| crystal | symmetry | case | method | density of states within about 0.4 eV of the Fermi level [states/eV per atom] |
|---|---|---|---|---|
| hexagonal Ti$_2$Al | #189 | Vac$_\text{Al}^{×}$, 36 atoms per supercell | DFT-LDA | 1.014 |
| cubic IrCoCuSi | #216 | Vac$_\text{Ir}^{×}$, 32 atoms per supercell | HSE06 hybrid DFT | 0.317 |
| trigonal InAlPSb | #156 | Sb$_\text{In}^{×}$, 36 atoms per supercell | DFT-LDA | 0.153 |
| monoclinic ZrTa$_3$Ir$_4$Si$_4$ | #6 | Vac$_\text{Ta}^{×}$ (next to 6 Ir, 5 Si, 2 Ta and 2 Zr), 24 atoms per supercell | r2SCAN+D3(BJ) | 0.470 |